{"formula": "Cd5Zn2S7", "sg": "P1", "case": "Hg substituting for Cd (site 5 of 5), 1 in 10", "xc": "r2SCAN meta-GGA", "substitution energy [eV]": 1.20}